Relaxed structures from a DFT study of interstitial H in amorphous Sn-Zn oxide (Sn:Zn = 1:2)

They can include metastable forms and reference structures, such as a clean host or a free molecule. Learned potentials proposed many of the starting structures, and made any amorphous part.

A periodic cell (HO88Sn22Zn44, charge -1), relaxed in HSE06:
155
Lattice="12.3566 0 0 0 12.3566 0 0 0 12.3566" pbc="T T T"
O 8.281 0.847 0.045
Zn 4.088 10.981 0.025
Zn 10.713 5.827 0.229
O 2.277 7.734 0.197
Zn 6.339 1.088 0.532
O 0.854 1.476 0.489
Zn 2.803 1.738 0.508
Zn 11.473 2.366 0.585
O 4.82 2.349 0.664
O 4.52 9.048 0.749
Zn 6.427 9.594 0.743
O 7.341 4.294 0.812
O 5.78 11.62 0.754
O 4.32 5.572 0.859
Zn 11.251 9.222 0.887
Sn 7.752 6.32 0.989
O 2.718 11.964 1.117
O 11.675 7.256 1.172
O 8.12 8.437 1.226
Sn 0.517 11.97 1.195
O 1.003 4.53 1.287
Zn 1.195 6.456 1.364
O 9.731 2.667 1.465
O 0.467 10.053 1.733
Zn 2.197 9.077 1.839
Sn 9.072 0.83 2.028
O 9.534 5.825 1.967
O 11.05 0.221 2.051
O 7.181 1.524 2.373
O 2.765 2.039 2.603
Zn 7.256 3.488 2.601
O 8.397 11.39 2.552
O 6.71 6.295 2.652
O 10.466 9.128 2.725
Zn 6.4 11.751 2.666
Zn 4.708 2.306 2.774
Zn 4.876 5.591 2.755
Zn 10.258 3.985 2.881
O 1.376 7.642 2.947
O 6.441 9.747 2.92
Sn 1.506 3.561 2.978
Sn 8.437 9.381 2.995
O 12.044 2.637 3.144
Sn 10.782 7.092 3.074
O 2.807 5.072 3.178
Sn 2.976 12.077 3.182
O 0.99 12.289 3.211
O 4.849 0.39 3.339
O 3.117 10.072 3.342
O 5.514 3.846 3.564
O 11.54 5.333 3.568
Zn 4.818 9.063 3.576
O 4.386 7.196 3.929
O 8.589 3.921 4.009
Zn 11.936 9.869 4.047
Sn 11.714 0.839 4.069
Zn 7.86 5.79 4.106
O 8.907 7.46 4.068
O 9.591 1.21 4.172
Sn 2.479 6.705 4.25
O 11.345 8.009 4.946
O 8.671 9.925 4.923
O 11.098 11.438 4.93
O 1.512 3.4 5.03
Zn 12.063 4.599 5.237
Zn 9.112 11.779 5.199
Zn 5.108 0.568 5.337
O 3.04 12.07 5.272
O 1.173 5.981 5.545
O 6.793 2.221 5.595
O 4.157 2.257 5.619
Sn 8.746 2.557 5.608
Sn 5.506 3.832 5.639
O 4.77 9.444 5.606
O 6.702 5.5 5.651
Zn 2.217 1.591 5.804
O 10.578 3.41 5.835
O 0.82 9.93 5.774
O 6.599 11.786 5.807
O 0.296 1.079 5.874
O 3.936 5.176 5.856
O 2.614 8.04 5.881
Sn 9.504 8.301 5.888
Sn 2.849 10.105 5.941
Zn 4.555 7.376 5.998
Zn 0.588 7.853 6.27
Zn 6.464 9.91 6.352
Sn 2.229 4.538 6.639
O 8.858 0.581 6.818
O 9.258 6.448 6.784
O 7.611 8.395 6.776
Zn 11.878 10.988 6.822
Zn 11.951 2.429 7.023
O 8.41 3.645 7.337
O 0.235 4.323 7.259
Zn 10.045 4.712 7.294
Sn 7.241 6.493 7.273
O 10.269 9.512 7.31
Sn 6.908 0.185 7.643
Zn 4.377 2.249 7.717
O 2.522 2.783 7.65
O 5.356 7.013 7.682
O 5.643 3.684 7.766
O 4.909 0.461 7.868
O 12.229 7.173 7.914
O 2.97 10.47 7.878
O 2.364 5.635 8.348
O 10.728 2.198 8.428
O 6.861 10.622 8.351
Zn 10.044 0.437 8.492
Zn 8.615 9.787 8.59
O 11.764 11.651 8.642
Zn 10.967 8.267 8.763
Sn 0.389 5.543 8.936
Zn 3.951 6.589 8.938
Sn 7.287 3.349 8.99
O 7.522 5.588 9.037
Zn 3.461 12.06 8.991
O 7.33 1.371 9.124
O 10.676 5.102 9.141
O 9.148 8.171 9.545
H 1.959 8.287 9.512
Zn 3.103 9.417 9.509
Zn 2.222 2.748 9.586
O 9.368 11.377 9.713
O 2.295 0.887 9.925
O 0.517 3.65 9.872
Zn 9.238 6.21 9.875
Zn 5.811 9.901 10.023
Sn 10.822 3.206 10.123
O 4.585 8.227 10.157
O 11.909 8.952 10.319
O 8.815 3.442 10.383
Sn 11.21 10.778 10.415
O 4.115 10.864 10.449
Zn 6.29 5.829 10.474
O 6.095 3.782 10.639
Zn 0.608 0.837 10.732
O 4.256 5.732 10.679
O 0.598 6.147 10.824
Zn 1.118 7.993 10.952
O 11.167 1.476 11.077
O 7.264 9.941 11.299
Zn 8.377 11.547 11.43
O 2.794 3.307 11.47
Zn 8.791 8.634 11.506
O 0.293 11.44 11.604
Zn 0.99 4.385 11.716
O 9.084 6.579 11.763
Sn 4.58 4.064 11.916
O 11.184 4.101 11.937
O 6.364 6.985 11.987
Sn 4.293 7.351 12.048
O 10.072 10.156 12.02
Zn 8.476 3.036 12.229

A periodic cell (HO88Sn22Zn44, charge +1), relaxed in r2SCAN:
155
Lattice="12.3566 0 0 0 12.3566 0 0 0 12.3566" pbc="T T T"
O 8.346 0.793 0.058
Zn 10.672 5.782 0.187
O 2.159 7.659 0.439
Zn 6.389 1.039 0.483
O 0.858 1.528 0.509
Zn 2.85 1.732 0.502
O 4.487 9.066 0.549
O 4.854 2.292 0.639
Zn 6.405 9.557 0.583
O 5.793 11.579 0.692
O 7.245 4.354 0.769
O 4.272 5.529 0.888
Zn 11.251 9.197 0.906
Zn 11.678 2.674 1.026
Sn 7.686 6.401 0.961
O 8.116 8.497 1.141
O 2.729 11.942 1.087
O 11.621 7.223 1.164
Sn 0.501 11.979 1.216
O 0.885 4.428 1.323
O 9.693 2.737 1.515
Zn 1.085 6.368 1.52
O 9.456 5.843 1.934
O 0.398 10.055 1.882
O 11.03 0.22 2.027
Sn 9.054 0.863 2.022
Zn 2.089 9.011 1.965
O 7.139 1.58 2.328
O 2.83 2.021 2.592
Zn 7.201 3.539 2.559
O 6.633 6.364 2.637
Zn 6.371 11.697 2.641
Zn 4.798 2.266 2.736
O 10.393 9.114 2.711
O 8.375 11.435 2.726
Zn 4.82 5.599 2.783
O 6.383 9.7 2.847
Zn 10.065 4.089 2.903
Sn 1.561 3.508 3.024
Sn 8.372 9.354 3
O 12.081 2.596 3.085
Sn 10.728 7.091 3.087
O 1.22 7.615 3.105
Sn 2.977 12.058 3.137
O 2.745 5.107 3.17
O 0.999 12.314 3.206
O 4.851 0.355 3.282
O 3.096 10.024 3.404
O 5.48 3.854 3.596
O 11.449 5.298 3.556
Zn 4.832 9.005 3.624
Zn 12.003 9.857 3.912
Sn 11.676 0.814 4.042
O 4.345 7.17 3.99
O 9.584 1.275 4.098
O 8.441 3.968 4.051
Zn 7.715 5.846 4.143
O 8.835 7.453 4.083
Sn 2.439 6.689 4.348
O 11.025 11.38 4.805
O 11.295 7.973 4.962
O 8.529 9.883 4.98
Zn 9.036 11.764 4.982
O 1.454 3.323 5.057
Zn 11.996 4.627 5.236
Zn 4.948 0.532 5.276
O 3.014 12.071 5.251
O 4.099 2.257 5.634
Sn 8.723 2.556 5.58
O 1.106 5.933 5.61
O 4.79 9.39 5.65
O 6.507 11.779 5.563
O 6.749 2.163 5.733
Sn 5.444 3.831 5.677
O 6.58 5.567 5.713
O 0.8 9.9 5.675
Zn 2.149 1.511 5.837
O 10.549 3.41 5.797
O 0.22 0.981 5.883
O 3.853 5.172 5.925
Sn 9.488 8.285 5.924
Sn 2.83 10.069 5.864
O 2.589 8.002 6
Zn 4.536 7.365 6.125
Zn 6.573 9.925 6.203
Zn 0.512 7.849 6.277
O 8.855 0.618 6.628
Zn 11.81 11.002 6.64
Sn 2.145 4.444 6.674
O 9.222 6.428 6.817
O 7.613 8.418 6.913
Zn 11.864 2.393 6.955
Sn 6.872 0.354 7.298
O 8.424 3.629 7.341
O 0.144 4.254 7.291
Zn 10.043 4.71 7.306
O 10.357 9.55 7.276
Sn 7.193 6.513 7.356
Zn 4.316 2.251 7.74
O 2.429 2.651 7.664
O 4.918 0.471 7.826
O 5.61 3.669 7.811
O 2.918 10.53 7.826
O 5.29 7.055 7.885
O 12.252 7.148 7.966
O 7.056 10.828 8.175
O 10.779 2.001 8.439
H 11.917 0.261 8.512
O 2.291 5.395 8.462
Zn 8.731 9.847 8.536
O 12.102 11.661 8.516
Zn 9.419 0.703 8.635
Zn 11.13 8.408 8.803
O 7.486 1.317 8.942
Sn 7.311 3.341 9.001
Sn 0.299 5.471 8.988
Zn 3.791 6.437 8.967
Zn 3.485 12.09 8.961
O 7.579 5.564 9.086
O 10.643 4.976 9.189
Zn 3.275 9.457 9.283
O 9.309 8.231 9.546
Zn 2.285 2.783 9.62
O 9.533 11.401 9.653
Zn 9.338 6.271 9.811
Zn 6.155 10.605 9.878
O 0.514 3.557 9.962
O 2.543 0.93 10.085
O 12.269 9.202 10.144
Sn 10.883 2.969 10.194
O 3.105 7.92 10.256
O 4.328 10.817 10.323
O 8.864 3.2 10.392
Sn 11.399 11.014 10.439
Zn 6.368 5.85 10.518
O 6.178 3.733 10.651
O 4.385 5.721 10.685
Zn 0.861 0.88 10.908
O 11.296 1.044 10.871
O 0.53 6.148 10.873
Zn 1.158 7.983 11.031
O 7.388 10.016 11.205
O 2.826 3.374 11.494
Zn 8.875 8.656 11.463
Zn 8.615 11.519 11.479
Zn 1.058 4.411 11.741
O 9.044 6.566 11.716
O 0.58 11.371 11.663
Sn 4.673 4.038 11.94
O 11.118 3.973 11.971
O 6.269 7.102 11.953
O 10.221 10.183 11.96
Sn 4.102 7.278 12.092
Zn 8.539 3.173 12.268
Zn 4.075 10.965 12.306

A periodic cell (HO88Sn22Zn44, charge +1), relaxed in HSE06:
155
Lattice="12.3566 0 0 0 12.3566 0 0 0 12.3566" pbc="T T T"
O 8.369 0.655 0.11
Zn 10.659 5.903 0.241
Zn 6.441 1.03 0.459
Zn 2.873 1.711 0.49
O 2.195 7.619 0.456
O 0.913 1.505 0.577
O 4.877 2.283 0.603
O 4.498 9.049 0.552
Zn 6.407 9.568 0.594
Zn 11.534 2.51 0.708
O 5.791 11.574 0.691
O 7.303 4.411 0.768
O 4.302 5.495 0.876
Sn 7.674 6.437 1.002
Zn 11.242 9.193 0.964
O 2.706 11.886 1.094
O 11.64 7.246 1.233
O 8.09 8.515 1.186
Sn 0.5 11.985 1.238
O 0.847 4.415 1.258
O 9.694 2.709 1.529
Zn 1.098 6.343 1.569
O 0.402 10.07 1.874
O 11.031 0.21 2.044
Sn 9.052 0.85 2.023
O 9.441 5.888 1.971
Zn 2.078 8.999 1.982
O 7.141 1.573 2.32
Zn 7.249 3.528 2.535
O 2.839 2.026 2.569
Zn 6.372 11.704 2.63
Zn 4.81 2.256 2.708
O 6.629 6.367 2.664
O 10.373 9.116 2.746
Zn 4.828 5.573 2.777
O 8.379 11.441 2.777
Sn 1.514 3.467 2.943
Zn 10.162 4.028 2.909
O 6.38 9.714 2.891
Sn 8.357 9.369 3.032
O 12.04 2.612 3.119
O 2.665 5.099 3.099
Sn 10.701 7.092 3.125
O 1.235 7.619 3.128
Sn 2.97 12.042 3.134
O 1.004 12.332 3.217
O 4.831 0.345 3.273
O 3.091 10.025 3.416
O 5.504 3.838 3.582
O 11.452 5.322 3.577
Zn 4.821 8.99 3.626
Zn 11.981 9.863 3.937
Sn 11.674 0.829 4.042
O 8.487 3.954 4.042
O 4.326 7.145 3.97
O 9.588 1.278 4.111
Zn 7.742 5.824 4.139
O 8.817 7.475 4.109
Sn 2.44 6.646 4.33
O 11.035 11.4 4.816
O 1.485 3.314 5.008
O 11.273 7.983 4.971
O 8.525 9.896 5.004
Zn 9.051 11.777 4.99
Zn 12.05 4.535 5.197
O 3.01 12.061 5.243
Zn 4.935 0.525 5.261
O 4.123 2.254 5.635
Sn 8.73 2.555 5.579
O 1.127 5.899 5.596
O 4.776 9.382 5.649
O 6.48 11.791 5.609
O 6.766 2.176 5.738
Sn 5.461 3.822 5.653
O 6.607 5.541 5.72
O 0.809 9.907 5.677
Zn 2.138 1.511 5.814
O 10.556 3.396 5.833
O 0.206 0.988 5.885
O 3.86 5.143 5.874
Sn 9.47 8.305 5.929
Sn 2.828 10.062 5.853
O 2.579 7.998 5.955
Zn 4.506 7.36 6.105
Zn 0.526 7.826 6.227
Zn 6.554 9.934 6.214
O 8.847 0.632 6.649
Sn 2.166 4.419 6.641
Zn 11.843 11.024 6.644
O 9.196 6.46 6.809
O 7.601 8.434 6.927
Zn 11.84 2.369 7.006
Sn 6.867 0.367 7.316
O 0.186 4.216 7.29
Zn 10.024 4.757 7.25
Sn 7.171 6.534 7.341
O 10.358 9.548 7.277
O 8.459 3.602 7.355
O 2.453 2.652 7.647
Zn 4.337 2.254 7.715
O 5.624 3.678 7.786
O 2.926 10.519 7.808
O 4.931 0.484 7.899
O 5.276 7.051 7.851
O 12.263 7.102 7.901
O 7.086 10.86 8.204
O 2.317 5.404 8.407
Zn 8.742 9.857 8.535
H 11.862 0.203 8.586
O 10.909 1.878 8.576
O 12.108 11.616 8.566
Zn 9.395 0.74 8.677
Zn 11.13 8.324 8.734
O 7.483 1.341 8.941
Sn 0.346 5.47 8.944
Sn 7.294 3.362 8.978
Zn 3.807 6.427 8.978
Zn 3.427 12.108 8.967
O 10.66 5.024 9.13
O 7.558 5.599 9.062
Zn 3.316 9.471 9.279
O 9.343 8.23 9.521
Zn 2.217 2.745 9.59
O 9.612 11.413 9.701
Zn 9.31 6.265 9.815
Zn 6.152 10.648 9.892
O 2.356 0.892 10.044
O 0.499 3.623 9.99
O 0.002 9.076 10.074
Sn 10.838 3.139 10.155
O 8.821 3.274 10.331
O 3.168 7.934 10.265
O 4.319 10.851 10.323
Sn 11.413 10.763 10.387
Zn 6.381 5.837 10.546
O 6.155 3.759 10.623
O 4.383 5.726 10.701
O 0.584 6.134 10.822
Zn 0.692 0.948 10.933
Zn 1.256 7.918 11.03
O 11.234 1.517 11.243
O 7.384 9.995 11.191
Zn 8.823 8.613 11.438
O 2.854 3.343 11.452
Zn 8.678 11.438 11.511
Zn 1.167 4.454 11.721
O 8.998 6.603 11.72
O 0.38 11.46 11.652
Sn 4.672 4.021 11.917
O 10.238 10.031 11.917
O 10.831 4.125 11.963
O 6.267 7.099 11.973
Sn 4.132 7.262 12.109
Zn 8.754 3.47 12.26
Zn 4.083 10.944 12.316

A periodic cell (HO88Sn22Zn44, charge +1), relaxed in r2SCAN:
155
Lattice="12.3566 0 0 0 12.3566 0 0 0 12.3566" pbc="T T T"
Zn 4.079 10.951 0.007
O 8.307 0.858 0.071
Zn 10.637 5.832 0.28
Zn 6.358 1.05 0.544
Zn 2.796 1.727 0.534
O 2.225 7.644 0.487
Zn 11.47 2.346 0.57
O 4.529 9.071 0.597
Zn 6.438 9.582 0.647
O 0.863 1.588 0.746
O 4.827 2.297 0.709
O 5.787 11.589 0.723
O 7.249 4.352 0.811
O 4.29 5.503 0.929
Zn 11.272 9.188 0.93
Sn 7.7 6.393 1.018
O 2.752 11.997 1.081
O 11.626 7.243 1.208
O 8.171 8.502 1.191
Sn 0.534 12.031 1.166
O 0.992 4.476 1.341
O 9.721 2.71 1.475
Zn 1.098 6.384 1.522
O 0.521 10.081 1.494
O 11.026 0.208 2.024
O 9.466 5.851 2.007
Zn 2.09 9.05 1.984
Sn 9.05 0.867 2.063
O 7.152 1.593 2.374
Zn 7.241 3.551 2.605
O 8.364 11.416 2.631
O 2.821 1.973 2.715
O 6.649 6.355 2.692
Zn 6.37 11.681 2.658
Zn 4.788 2.279 2.776
Zn 4.829 5.573 2.824
O 10.491 9.164 2.785
Zn 10.225 3.998 2.888
O 6.412 9.69 2.881
Sn 1.502 3.471 3.015
Sn 8.421 9.387 3.029
Sn 10.761 7.101 3.133
O 1.198 7.652 3.109
Sn 2.965 12.107 3.161
O 0.963 12.194 3.227
O 4.87 0.352 3.312
O 12.008 2.634 3.255
O 2.761 5.035 3.25
O 3.104 10.06 3.42
O 5.513 3.841 3.635
O 11.505 5.319 3.579
Zn 4.837 9.002 3.616
Sn 11.693 0.796 4.045
O 4.324 7.17 3.973
O 9.57 1.237 4.144
O 8.536 3.96 4.051
O 8.867 7.493 4.115
Zn 7.796 5.835 4.156
Zn 11.868 9.811 4.207
Sn 2.417 6.68 4.316
O 11.033 11.431 4.929
O 11.304 7.978 5.041
O 8.564 9.937 4.995
O 1.485 3.298 5.102
Zn 9.08 11.788 5.147
Zn 12.041 4.601 5.245
Zn 4.993 0.572 5.282
O 3.036 12.1 5.279
Sn 8.744 2.575 5.609
O 1.133 5.929 5.622
O 4.793 9.385 5.64
O 4.138 2.261 5.723
Sn 5.474 3.845 5.706
O 6.643 5.554 5.727
O 6.495 11.809 5.699
O 6.776 2.187 5.784
O 0.811 9.967 5.776
Sn 2.851 10.085 5.848
Zn 2.186 1.526 5.877
O 10.573 3.419 5.852
O 0.251 0.938 5.95
O 3.902 5.179 5.955
O 2.576 8.024 5.954
Sn 9.468 8.324 5.973
Zn 4.5 7.351 6.114
Zn 0.564 7.86 6.318
Zn 6.519 9.951 6.287
O 8.87 0.654 6.719
Sn 2.183 4.448 6.685
Zn 12.018 11.292 6.748
O 9.203 6.473 6.861
O 7.578 8.449 6.913
Zn 11.901 2.417 6.952
O 0.175 4.273 7.312
Zn 10.062 4.782 7.287
Sn 6.872 0.382 7.428
O 8.491 3.628 7.4
Sn 7.165 6.547 7.371
O 10.302 9.542 7.351
O 2.45 2.673 7.747
Zn 4.335 2.302 7.812
O 5.638 3.717 7.841
O 2.989 10.514 7.82
O 5.272 7.093 7.875
O 12.263 7.139 7.956
O 4.945 0.546 8.064
O 7.035 10.85 8.276
O 2.337 5.48 8.416
O 10.948 2.015 8.556
Zn 8.717 9.887 8.585
O 12.08 11.63 8.648
Zn 9.523 0.727 8.664
Zn 11.091 8.332 8.775
O 7.574 1.366 9.019
Sn 7.309 3.384 9.02
Sn 0.382 5.503 8.996
Zn 3.834 6.454 9.014
Zn 3.375 12.117 8.963
O 7.55 5.612 9.109
O 10.659 5.098 9.179
Zn 3.366 9.47 9.293
Zn 0.086 0.983 9.56
O 9.305 8.28 9.617
Zn 2.222 2.659 9.717
O 9.556 11.441 9.714
O 2.012 0.733 9.906
O 0.511 3.606 9.95
Zn 9.291 6.316 9.859
Zn 6.133 10.686 9.995
Sn 10.804 3.252 10.207
O 12.281 8.996 10.213
O 3.204 7.955 10.302
Sn 11.412 10.76 10.345
O 8.813 3.405 10.43
O 4.285 10.905 10.372
Zn 6.378 5.814 10.593
O 6.161 3.705 10.692
O 4.386 5.707 10.731
O 0.662 6.123 10.877
H 1.255 12.116 10.97
O 11.188 1.466 11.088
Zn 1.27 7.929 11.09
O 7.409 10.074 11.277
O 2.844 3.253 11.484
Zn 8.862 8.683 11.53
O 0.586 11.543 11.478
Zn 8.662 11.588 11.498
Zn 0.993 4.361 11.785
O 9.027 6.594 11.763
Sn 4.646 4.015 11.97
O 11.171 4.136 12
O 6.287 7.099 12.003
O 10.277 10.208 11.972
Sn 4.151 7.271 12.151
Zn 8.431 3.077 12.282

A periodic cell (HO88Sn22Zn44, charge +1), relaxed in HSE06:
155
Lattice="12.3566 0 0 0 12.3566 0 0 0 12.3566" pbc="T T T"
Zn 4.087 10.946 0.01
O 8.323 0.854 0.09
Zn 10.623 5.838 0.293
Zn 6.367 1.048 0.548
Zn 2.792 1.733 0.537
O 2.235 7.626 0.476
Zn 11.465 2.35 0.557
O 4.534 9.057 0.571
O 0.856 1.582 0.737
O 4.836 2.31 0.699
Zn 6.439 9.572 0.655
O 5.79 11.588 0.723
O 7.281 4.352 0.811
O 4.304 5.493 0.915
Sn 7.696 6.387 1.024
Zn 11.277 9.196 0.955
O 2.751 12 1.083
O 11.617 7.241 1.233
O 8.162 8.493 1.212
Sn 0.54 12.04 1.168
O 0.991 4.471 1.342
O 0.537 10.097 1.448
O 9.731 2.702 1.493
Zn 1.092 6.385 1.531
O 11.034 0.218 2.033
O 9.456 5.859 2.015
Zn 2.081 9.048 1.973
Sn 9.055 0.867 2.074
O 7.16 1.582 2.377
Zn 7.238 3.545 2.604
O 8.374 11.411 2.607
O 2.814 1.981 2.702
O 6.651 6.327 2.689
Zn 6.374 11.681 2.651
Zn 4.778 2.271 2.771
Zn 4.827 5.562 2.824
O 10.484 9.156 2.797
Zn 10.215 4.001 2.905
O 6.418 9.691 2.898
Sn 1.512 3.475 3.007
Sn 8.42 9.396 3.032
Sn 10.734 7.101 3.137
O 1.219 7.652 3.107
O 2.751 5.046 3.239
Sn 2.963 12.089 3.154
O 0.972 12.212 3.214
O 4.855 0.343 3.309
O 12.03 2.642 3.276
O 3.107 10.061 3.401
O 5.511 3.826 3.641
O 11.482 5.336 3.591
Zn 4.834 9.011 3.636
Sn 11.702 0.806 4.031
O 4.324 7.167 3.986
O 8.528 3.948 4.061
O 8.858 7.496 4.114
O 9.582 1.241 4.151
Zn 7.788 5.832 4.163
Sn 2.422 6.683 4.308
Zn 11.82 9.8 4.268
O 11.059 11.462 4.939
O 11.282 7.974 5.046
O 8.602 9.939 4.98
O 1.507 3.313 5.089
Zn 12.058 4.586 5.23
Zn 9.111 11.786 5.173
Zn 4.98 0.544 5.281
O 3.025 12.083 5.266
Sn 8.745 2.573 5.613
O 1.152 5.925 5.608
O 4.155 2.248 5.718
Sn 5.482 3.831 5.705
O 6.645 5.529 5.738
O 4.765 9.398 5.652
O 6.485 11.805 5.725
O 6.787 2.186 5.795
O 0.817 9.977 5.795
O 0.261 0.961 5.938
Zn 2.198 1.543 5.86
O 10.561 3.428 5.855
O 2.564 8.029 5.937
Sn 2.841 10.084 5.863
O 3.91 5.152 5.955
Sn 9.437 8.316 5.97
Zn 4.484 7.346 6.111
Zn 0.559 7.835 6.312
Zn 6.477 9.959 6.343
O 8.864 0.66 6.725
Sn 2.19 4.452 6.678
Zn 12.102 11.368 6.743
O 9.174 6.476 6.856
O 7.541 8.427 6.867
Zn 11.888 2.429 6.953
O 0.189 4.275 7.297
Zn 10.038 4.788 7.287
Sn 6.876 0.392 7.428
O 8.49 3.61 7.406
Sn 7.148 6.54 7.364
O 10.262 9.506 7.351
O 2.468 2.692 7.738
Zn 4.347 2.302 7.796
O 5.655 3.707 7.835
O 2.984 10.514 7.822
O 5.265 7.082 7.864
O 12.255 7.123 7.951
O 4.958 0.55 8.067
O 7.044 10.858 8.281
O 2.326 5.489 8.397
O 10.947 2.024 8.561
Zn 8.732 9.895 8.602
Zn 9.519 0.737 8.679
O 12.069 11.639 8.657
Zn 11.091 8.329 8.762
O 7.567 1.374 9.013
Sn 7.309 3.385 9.019
Sn 0.38 5.494 8.978
Zn 3.827 6.445 9.02
Zn 3.383 12.122 8.966
O 7.539 5.616 9.096
O 10.66 5.098 9.172
Zn 3.378 9.482 9.308
Zn 0.071 0.985 9.582
O 9.309 8.274 9.624
Zn 2.21 2.662 9.711
O 9.575 11.443 9.73
O 2.008 0.741 9.896
O 0.501 3.611 9.938
Zn 9.277 6.313 9.862
Zn 6.15 10.7 10.008
Sn 10.801 3.268 10.199
O 12.298 9.007 10.186
O 3.216 7.953 10.301
Sn 11.419 10.747 10.341
O 8.812 3.407 10.42
O 4.295 10.91 10.369
Zn 6.384 5.801 10.604
O 6.149 3.711 10.683
O 4.387 5.708 10.736
O 0.661 6.118 10.847
H 1.235 12.124 10.965
O 11.168 1.496 11.084
Zn 1.283 7.913 11.068
O 7.417 10.08 11.288
O 2.848 3.256 11.481
Zn 8.856 8.676 11.532
O 0.555 11.575 11.47
Zn 8.694 11.576 11.526
Zn 0.985 4.372 11.778
O 9.015 6.591 11.771
Sn 4.639 4.012 11.959
O 11.161 4.146 11.99
O 6.286 7.081 12.016
O 10.292 10.188 11.962
Sn 4.154 7.259 12.147
Zn 8.462 3.078 12.286

A periodic cell (HO88Sn22Zn44, charge +1), relaxed in r2SCAN:
155
Lattice="12.3566 0 0 0 12.3566 0 0 0 12.3566" pbc="T T T"
O 8.219 0.922 0.042
Zn 10.663 5.809 0.249
Zn 6.281 1.079 0.539
O 0.883 1.481 0.518
Zn 2.819 1.77 0.491
O 2.219 7.663 0.46
Zn 11.504 2.388 0.592
O 4.519 9.088 0.578
Zn 6.427 9.604 0.625
O 4.786 2.336 0.702
O 5.76 11.607 0.728
O 7.265 4.354 0.796
O 4.298 5.549 0.904
Zn 11.345 9.094 0.9
H 10.481 11.522 0.946
Sn 7.711 6.399 0.976
Sn 0.606 11.924 1.125
O 2.737 11.912 1.113
O 11.683 7.184 1.216
O 8.123 8.511 1.16
O 0.954 4.436 1.326
O 9.735 2.675 1.46
Zn 1.169 6.347 1.534
O 10.84 12.276 1.475
O 0.469 10.031 1.803
Sn 8.971 0.899 2.05
O 9.482 5.834 1.975
Zn 2.15 9.006 2.002
O 7.101 1.612 2.38
Zn 7.218 3.579 2.589
O 8.357 11.434 2.628
O 2.788 1.959 2.656
O 6.677 6.344 2.658
O 10.452 9.123 2.715
Zn 6.339 11.687 2.671
Zn 4.755 2.273 2.83
Zn 4.857 5.595 2.789
Zn 10.194 3.998 2.859
O 6.411 9.706 2.878
Sn 1.497 3.481 3.007
Sn 8.415 9.369 2.996
O 12.024 2.502 3.095
Sn 10.769 7.069 3.117
O 1.29 7.599 3.11
O 2.777 5.035 3.192
Sn 2.928 12.121 3.179
O 0.877 12.283 3.18
O 4.841 0.347 3.346
O 3.092 10.072 3.457
O 5.51 3.859 3.614
O 11.503 5.265 3.57
Zn 4.841 9.034 3.632
O 8.54 3.939 4.035
O 4.383 7.187 3.972
Zn 11.986 9.889 3.951
O 9.641 1.212 4.068
Zn 7.801 5.821 4.137
O 8.87 7.465 4.082
Sn 11.763 0.887 4.277
Sn 2.498 6.643 4.34
O 11.076 11.434 4.881
O 11.326 7.973 4.962
O 8.608 9.91 4.953
O 1.449 3.306 5.055
Zn 9.074 11.778 5.07
Zn 12.019 4.609 5.267
O 2.993 12.105 5.271
Zn 5.002 0.5 5.357
O 4.158 2.27 5.626
Sn 8.768 2.575 5.615
O 1.14 5.932 5.594
O 6.635 11.815 5.636
Sn 5.488 3.848 5.687
O 6.625 5.576 5.688
O 4.811 9.44 5.652
O 0.804 9.915 5.683
O 6.807 2.173 5.763
O 10.623 3.325 5.82
Sn 2.838 10.083 5.839
Zn 2.239 1.553 5.897
O 3.884 5.197 5.887
Sn 9.508 8.295 5.916
O 2.62 8.016 5.965
O 0.321 0.99 6.056
Zn 4.561 7.404 6.111
Zn 0.563 7.849 6.24
Zn 6.577 9.961 6.253
O 8.963 0.632 6.703
Sn 2.188 4.467 6.656
O 9.251 6.443 6.808
Zn 11.916 10.984 6.784
O 7.627 8.434 6.885
Zn 11.969 2.407 7.128
O 8.408 3.717 7.319
O 0.183 4.29 7.29
Zn 10.074 4.716 7.309
Sn 7.217 6.521 7.338
O 10.345 9.526 7.299
Sn 6.974 0.379 7.406
O 4.923 0.441 7.737
O 2.5 2.698 7.667
Zn 4.391 2.25 7.756
O 5.612 3.725 7.811
O 2.889 10.546 7.808
O 5.317 7.082 7.856
O 12.297 7.156 7.915
O 7.057 10.823 8.225
Zn 10.109 0.413 8.445
O 10.646 2.219 8.438
O 2.346 5.454 8.418
Zn 8.718 9.835 8.554
O 11.86 11.691 8.586
Zn 11.098 8.304 8.765
Zn 3.461 12.133 8.918
Sn 7.314 3.371 9
Sn 0.373 5.52 8.978
Zn 3.84 6.474 8.968
O 7.338 1.379 9.053
O 7.57 5.617 9.09
O 10.673 5.111 9.17
Zn 3.274 9.494 9.269
Zn 2.275 2.797 9.62
O 9.316 8.273 9.599
O 9.512 11.39 9.72
O 0.515 3.612 9.908
Zn 9.299 6.3 9.868
Zn 6.126 10.621 9.913
O 2.421 0.921 10.011
Sn 10.813 3.189 10.155
O 12.288 9.014 10.156
O 3.182 7.968 10.265
O 4.303 10.873 10.321
O 8.817 3.432 10.411
Sn 11.395 10.77 10.365
Zn 6.368 5.839 10.54
Zn 0.676 0.902 10.726
O 6.153 3.753 10.674
O 4.378 5.746 10.698
O 0.634 6.146 10.86
O 11.219 1.447 11.088
Zn 1.26 7.946 11.06
O 7.389 10.108 11.25
Zn 8.475 11.747 11.317
O 2.811 3.367 11.48
Zn 8.876 8.736 11.523
O 0.504 11.435 11.533
Zn 0.996 4.397 11.749
O 9.065 6.625 11.761
Sn 4.637 4.058 11.944
O 11.179 4.106 11.959
O 6.295 7.111 11.964
O 10.296 10.148 12.028
Sn 4.152 7.298 12.109
Zn 8.406 3.078 12.236
Zn 4.08 10.961 12.306
